When the reaction Ru(chd)(CO)3 → Ru(chd)(CO)2* + CO* (Ru(chd)(CO)3 = tricarbonyl(1,3-cyclohexadiene)ruthenium) at a full inhibitor layer of aniline (bound by aniline → C6H6N* + ½ H2; 1.9 per nm²), less one molecule per cell, on pristine Ru(0001) (supercell area of 1.57 nm²) is calculated with r2SCAN+rVV10 (remark: not checked against measurements), the transition-state energy (relative to the separated reactants) is -4.44 eV, the activation barrier (from the adsorbed state) is 0.05 eV, the shift of the transition-state energy by the inhibitor (inhibited less uninhibited surface, each at its best site) is -0.37 eV and the reaction energy (from the separated reactants to the adsorbed products) is -4.88 eV. We ran ωB97M-V//r2SCAN+rVV10 on the reaction [C4H9S]* + HfCp2Me2 → Me* + [C4H9S]Hf(C5H5)2Me (HfCp2Me2 = bis(cyclopentadienyl)dimethylhafnium) at a full inhibitor layer of butanethiol (bound by BuSH + OH* → C4H9S* + H2O; 3.3 per nm²) on amorphous HfO2 with 6.7 OH per nm² (1.19 nm² cell) (remark: not checked against measurements; an unconfirmed saddle; one patch of a glass that a learned potential made) and found that its transition-state energy (relative to the separated reactants) is 0.31 eV and its activation barrier (from the adsorbed state) is 1.18 eV. When the reaction [C2H3O2]* + Mo(CO)6 → [C2H3O2]Mo(CO)5* + CO at a full inhibitor layer of acetic acid (bound by AcOH + NH2* → C2H3O2* + NH3; 4.3 per nm²), less one molecule per cell, on a-Si$_3$N$_4$ with 4.3 NH$_2$/nm² and 4.3 NH/nm² (supercell area of 1.16 nm²) is calculated with ωB97M-V//r2SCAN+rVV10 (remark: not checked against measurements; its edge-sharing tetrahedra may be unusually reactive; one patch of a glass that a learned potential made; the slab has a lower form), the transition-state energy (relative to the separated reactants) is 0.56 eV, the activation barrier (from the adsorbed state) is 1.23 eV, the reaction energy (from the separated reactants to the adsorbed products) is -0.10 eV and the reaction energy (from the separated reactants to the separated products) is 0.08 eV. When the reaction Zr(NMe2)4 → C8H23N4Zr* + H* (by C-H scission; Zr(NMe2)4 = tetrakis(dimethylamido)zirconium) at a full inhibitor layer of acetylacetone (enol) (bound by Hacac → C5H7O2* + ½ H2; 2.7 per nm²), less one molecule per cell, on pristine W(110) (supercell area of 1.48 nm²) is calculated with r2SCAN+rVV10 (remark: not checked against measurements), the transition-state energy (relative to the separated reactants) is -0.63 eV, the activation barrier (from the adsorbed state) is 0.28 eV, the shift of the transition-state energy by the inhibitor (inhibited less uninhibited surface, each at its best site) is 3.15 eV and the reaction energy (from the separated reactants to the adsorbed products) is -1.76 eV.